r2SCAN with HSE06 band edges predicts that the Zn<sub>Cu</sub> defect in Cu<sub>2</sub>MgSiSe<sub>2</sub>S<sub>2</sub> in Fmm2 (under the most favorable growth conditions for the defect) (remark: further charges may be stable) has a formation energy at the VBM for charge state +1 of -0.26 eV and a formation energy at the VBM for charge state -1 of 4.14 eV. r2SCAN with HSE06 band edges predicts that Mg on In's site in CaInF5 in C2/c (in the growth that favours it most) (remark: further charges may be stable) has a formation energy at the VBM for charge state 0 of 0.26 eV and a formation energy at the VBM for charge state -1 of 3.66 eV.